Calculated properties

1. reaction Mo(C6H6)2* → Mo(cyclo[CCHCHCHCHCH])(C6H6)* + H* on Mo(111): optB88-vdW//rev-vdW-DF2 (remark: the same calculation in rev-vdW-DF2 missed its lab check) forward activation barrier from the adsorbed reactant 0.56 eV, transition-state energy relative to the gas-phase reactant -0.83 eV
2. F on O's site in amorphous In-Ga-Zn oxide (In:Ga:Zn = 3:1:1), at an O site originally bonded to In at 2.09 Å, In at 2.12 Å, In at 2.15 Å, Fermi level at the conduction band minimum, against ½F2 and ½O2: HSE06 (relaxed in HSE06) (remark: a learned potential made the glass; not checked against measurements; one site in one model) E_form, charge state +1 -1.66 eV
3. single S_Si defect 2.7 Å beneath the Si-terminated IrSi(011) surface, axis convention b < a < c: r²SCAN+rVV10 on rescaled rev-vdW-DF2 geometries (remark: the same calculation in rev-vdW-DF2 missed its lab check on pure metals; reference state: a whole plane shifted sideways, so it may depend on the slab's size) energy of the impurity at this site relative to the same kind of site 4.5 Å deep (negative means more stable here) 0.47 eV
4. gaseous Sb(NH2)⁺, doublet, cation of: amidoantimony: ωB97X-D3(BJ) r(Sb-N) 1.915 Å
5. gas-phase reaction Mo(C4H6)(CO)4 → Mo(C4H6)(CO)3 + CO, C4H6: butadiene: a collision-limit estimate on r²SCAN-D4//PBE0-D3(BJ) (remark: not checked against measurements) common logarithm of an upper bound on the high-pressure-limit rate constant in s⁻¹ at 200 °C 2.6, common logarithm of an upper bound on the high-pressure-limit rate constant in s⁻¹ at 300 °C 5.3, common logarithm of an upper bound on the high-pressure-limit rate constant in s⁻¹ at 400 °C 7.2
6. NH3-promoted aqueous-phase hydrolysis of the In-O linkage in the In(OH)2(H2O)-OIn(OH)2(H2O) cluster representing In2O3, hydrolysis reaction, 3 additional explicit waters, etchant concentration 1 mol/L: r²SCAN-D4/SMD//B3LYP-D4 (remark: this method missed its lab check; includes the metal's uptake of water; the metal may hold too few waters; forms with a further bridge, which can be much lower, were left out) G(reactant complex) − G(separated reactants) at 25 °C -58.8 kJ mol⁻¹, Gibbs energy of the activated complex for indium–oxygen bond rupture minus that of the isolated reactants at 25 °C -20.0 kJ mol⁻¹, ΔG(separated reactants → product complex) at 25 °C -27.6 kJ mol⁻¹
7. Si [Fd-3m], cleavage along the (110) plane, split where the atomic layer spacing is 1.92 Å: r2SCAN (remark: on a k-mesh that may miss the band edges) computed band-gap energy at an unrelaxed cleavage opening of 0.15 Å 0.79 eV, computed band-gap energy at an unrelaxed cleavage opening of 0.3 Å 0.75 eV, computed band-gap energy at an unrelaxed cleavage opening of 0.45 Å 0.71 eV, computed band-gap energy at an unrelaxed cleavage opening of 0.6 Å 0.61 eV, computed band-gap energy at an unrelaxed cleavage opening of 0.72 Å 0.51 eV, computed band-gap energy at an unrelaxed cleavage opening of 0.8 Å 0.43 eV
8. amorphous InGaZnO4 generated with a cooling rate of 270 K/ps, O atom (bonded to 2 In, 1 Ga and 1 Zn at 1.90 to 2.35 Å), defect-free, melt-quenched sample 5: r2SCAN (remark: such values missed their lab check; a learned potential made the glass) ¹⁷O C_Q 1.95 MHz, asymmetry η_Q of the quadrupole coupling tensor 0.23
9. missing oxygen atom in amorphous In-Ga-Zn oxide with In, Ga and Zn in the atomic ratio 1:3:6, S5 (154-atom structural model): HSE06 (remark: a learned potential made the glass; not checked against measurements) percolation barrier for migration, referenced to the deepest site, charge +2 1.55 eV
10. N in place of one Ni atom 1.7 Å below the Ni/Si-terminated NiSi(111) surface, axes b < a < c, N relaxes off the site: rev-vdW-DF2 Δz of N from the topmost clean-surface atoms (positive outward) 0.21 Å, distance of N from the ideal lattice position 2.01 Å, distance between N and the closest Si atom 1.74 Å, q_Bader(N) -2.15 e, maximal displacement magnitude among host atoms 0.72 Å
11. amorphous Al2O3 with 7.2×10¹⁴ OH/cm², reaction O-H* + SiMe2(nOct)(NMe2) → O-SiMe2(nOct)* + HNMe2 (SiMe2(nOct)(NMe2) = (dimethylamino)dimethyl(octyl)silane), supercell area of 2.22 nm²: ωB97M-V//r²SCAN+rVV10 (remark: r2SCAN+rVV10 missed its lab check on barriers; a lower path may exist; one patch of a glass that a learned potential made; the slab has a lower form) E_TS relative to the separated reactants -0.62 eV
12. Al,Ce-codoped polar orthorhombic (Pca2_1) ZrO2 with Al on 6.25% and Ce on 3.12% of the cation sites and compensating vacancies on 1.56% of the O sites, zero pressure, one Zr29Al2CeO63 SQS: PBEsol (remark: not checked against measurements) B_VRH 195 GPa, shear modulus (Voigt–Reuss–Hill average) 88 GPa
13. SiC [P63mc], Pb on Si's site at the stacking fault (4,1) on (0001), 4H polytype, Zhdanov numbers counted towards the Si face, charge 0: r²SCAN (VASP) (remark: not checked against measurements) E_seg (site nearest the SF plane vs. bulk h site, negative = bound) 0.054 eV, ΔE_seg = E(lowest-energy site near fault) − E(bulk hexagonal site) 0.001 eV
14. amorphous 2:1:3 indium-gallium-zinc oxide, In atom (bonded to 6 O; 3.57 Å from the defect) at an O vacancy holding one H (charge +1; as H on metal; the missing O was bonded to 2 In and 1 Zn; nearest metals Zn at 1.8 Å, In at 2.0 Å, In at 2.3 Å, In at 3.3 Å and Zn at 3.5 Å): LAK on r²SCAN geometries (remark: such values missed their lab check, which had only other elements; a learned potential made the glass) nuclear quadrupole interaction constant C_Q(¹¹⁵In) 137 MHz
15. interstitial H near the Si0.75Ge0.25/Si(001) heterointerface, Si0.75Ge0.25 coherent with the Si substrate, interface 1, 4.1 Å into the Si0.75Ge0.25, charge-dependent bonding: 1 Ge + 1 Si (q = +1), 1 Si (q = -1): TASK (remark: one site in one model; a metastable level in HSE06; the same calculation in HSE06 missed its lab check) E_t − E_v (+1/0), Si0.75Ge0.25 0.50 eV, E_t − E_v (0/-1), Si0.75Ge0.25 0.16 eV
16. α-cristobalite SiO2(101) with 4.9 single silanols per nm², reaction O-H* + Si(nPr)Cl3 → O-Si(nPr)Cl2* + HCl (first ligand exchange), 1.63 nm² cell: r²SCAN+rVV10 length of the newly formed Si-O bond in the product 1.61 Å
17. reaction SiH3SiH2SiH2* → SiH2SiH2* + SiH3* on Ni-terminated δ-Ni2Si(100) (axes b < a < c): harmonic transition-state theory on r²SCAN+rVV10//rev-vdW-DF2 (remark: the same calculation in rev-vdW-DF2 missed its lab check on barriers; an adsorbate has partly split; an earlier saddle may be higher) log10 of the rate constant of the forward reaction in s⁻¹ at 200 °C 11.6, log10 of the rate constant of the forward reaction in s⁻¹ at 300 °C 11.8, log10 of the rate constant of the forward reaction in s⁻¹ at 400 °C 11.9
18. crystalline MgO [Fm-3m], etch reaction MgO(s) + 2 Hacnac(g) → Mg(acnac)2(g) + H2O(g) (acnac = 4-iminopent-2-en-2-olate): HSE06-D3(BJ)//r²SCAN+rVV10 (remark: only r2SCAN+rVV10 has a lab check's verdict) overall reaction energy per removed atom 1.16 eV
19. the reaction CH3CCH* → CH2CCH* + H* on Al-terminated RuAl(100): harmonic transition-state theory on RPBE//rev-vdW-DF2 (remark: the program warned about an electronic state) log10 of the rate constant of the forward reaction in s⁻¹ at 200 °C -4.7, log10 of the rate constant of the forward reaction in s⁻¹ at 300 °C -1.6, log10 of the rate constant of the forward reaction in s⁻¹ at 400 °C 0.5
20. F-atom loss on electron ionization of gaseous WF3(OH) (products: WF2(OH)⁺ + F + 2 e⁻): B2GP-PLYP-D3(BJ)//ωB97X-D3(BJ) (remark: not checked against measurements; a ground state's spin is unsure) thermochemical threshold at 0 K 13.17 eV
21. Cl-atom loss on electron ionization of gaseous MoF3Cl3 (products: MoF3Cl2⁺ + Cl + 2 e⁻): r²SCAN-D4//ωB97X-D3(BJ) (remark: not checked against measurements) thermochemical threshold at 0 K 11.29 eV
22. amorphous In-Ga mixed oxide with a molar In-to-Ga ratio of 3:1, O atom (bonded to 1 In and 2 Ga; 2.72 Å from the defect) at interstitial H (charge -1; as H on metal; nearest metals Ga at 1.5 Å, In at 2.3 Å, In at 2.5 Å, In at 3.3 Å and Ga at 3.4 Å): HSE06 on r²SCAN geometries (remark: such values missed their lab check; a learned potential made the glass; usually not the lowest form at this charge; includes a lasting rearrangement of the glass) ¹⁷O C_Q 5.54 MHz
23. monoclinic HfO2, N_O, O site with Hf coordination number 4 and average bond distance 2.20 Å, supercell moment 1 μB for charge 0, 0 μB for charge -1, metastable atomic arrangement for charge 0: DD-r²SCAN (remark: one charge is never the lowest (negative U); the host also self-traps holes; such values missed their lab check) vertical emission energy for recombination of a valence band hole with the defect in charge state -1 0.80 eV, vertical optical transition energy for hole ionization at q = 0 3.34 eV
24. phosphosilicate glass (P/Si molar ratio 0.125, simulated as Si32P4O74), reaction P-O + H2 → P-H + H-O of one molecule with one P-O bond, at one 1.58 Å bond selected for low product energy, attacked P coordinated by 4 O, leaving O by 1 P and 1 Si, P–O–Si angle 147°: r²SCAN+rVV10 (remark: the glass is a bond-switching model; the highest of 2 saddles; the H passes by way of another atom; a higher saddle may lie on the way) zero-point vibrational energy (ZPVE) correction to the saddle-point energy relative to the free molecule and the gas-free glass 0.12 eV
25. ferroelectric LiNbO3, Y_Nb: r2SCAN Q_Bader(Y), q = +4 2.27 e, Q_Bader(Y), q = +2 2.25 e, Q_Bader(Y), q = -2 2.24 e
26. aqueous-phase F⁻ attack that cleaves the Si–N bond of the SiN_x model cluster Si(NH2)3-NHSi(OH)3, 1 M etchant, 3 more waters treated explicitly, associative channel: r²SCAN-D4/SMD//B3LYP-D4 (remark: this method missed its lab check) ΔG(INT4) vs. separated reactants (adduct, 25 °C) 13.2 kJ mol⁻¹, Gibbs energy at 25 °C of the fifth transition state, in which the silicon–nitrogen bond breaks, measured from the separate reactants 22.4 kJ mol⁻¹, ΔG(separated reactants → product complex) at 25 °C -45.8 kJ mol⁻¹
27. H-atom loss on electron ionization of gaseous CHF2Cl (products: CF2Cl⁺ + H + 2 e⁻): CCSD(T)//ωB97X-D3(BJ) thermochemical threshold at 0 K 12.83 eV
28. CH4 on clean Cu(100), molecular adsorption, coverage 0.99 nm⁻²: r²SCAN+rVV10 surface preparation energy (distortion to the adsorption geometry) 0.00 eV, deformation energy of the adsorbate 0.00 eV, adsorbate-surface interaction energy E_int at the adsorbed geometry -0.17 eV, nonlocal correlation contribution to the adsorption energy (dispersion) -0.11 eV, ΔZPE_ads 0.00 eV, harmonic wavenumber of the highest-frequency adsorbate mode 3134 cm-1
29. GeSi3 [P-4m2], Er_Si, ordered alloy, Wyckoff position 2g with 2 Si and 2 Ge neighbors at an average distance of 2.38 Å: HSE06 (remark: a charge may not be stable; this method missed its lab check on levels) ZPL energy for electron capture by the 0 charge state 0.66 eV
30. aqueous Si(NH2)2(OH)-OSiH3 + H3PO4 reaction (Si–O cleavage, silicon oxynitride cluster model), 1 M etchant, 3 more waters treated explicitly, associative channel: PBE0-D3(BJ)/SMD//B3LYP-D4 (remark: this method missed its lab check) G(reactant complex) − G(separated reactants) at 25 °C -20.2 kJ mol⁻¹, free energy of activation from the separated reactants to the first transition state at 25 °C (Si–O bond formation with 3 hydrogen transfers) 0.1 kJ mol⁻¹, relative Gibbs energy of intermediate 1 (adduct, 25 °C, separated reactants = 0) -35.5 kJ mol⁻¹, Gibbs free energy change from the isolated reactants to the second transition state (involving 2 H transfers) at 25 °C -25.5 kJ mol⁻¹, relative Gibbs energy of the adduct INT2 (25 °C, separated reactants as zero) -63.6 kJ mol⁻¹, Gibbs energy ΔG of transition state 3 (silicon–oxygen bond formation) at 25 °C with respect to the reactants at infinite separation -30.2 kJ mol⁻¹
31. Mg2Ga5 [I4/mmm], r2SCAN-relaxed structure: r²SCAN + SOC + Boltzmann transport with a constant relaxation time (remark: the same calculation in r2SCAN missed its lab check on Hall coefficients for a constant mean free path; a component's sign depends on the scattering that is assumed) ordinary R_H (B ∥ a, B → 0, 295 K) 5.53 ×10⁻¹⁰ m³/C, low-field ordinary R_H (295 K, H ∥ c) 1.53 ×10⁻¹⁰ m³/C, orientation-averaged normal Hall coefficient at 295 K (low field, negative for n-type conduction) 4.20 ×10⁻¹⁰ m³/C
32. H-passivated Ge(110), reaction SnCl2(g) + H* → SnHCl2* (insertion in a surface bond) at a surface Ge atom, surface supercell of 1.36 nm²: RPBE//r²SCAN+rVV10 (remark: not checked against measurements) forward reaction barrier from the adsorbed state 1.64 eV, E_TS relative to separated reactants 1.63 eV, reverse barrier 1.40 eV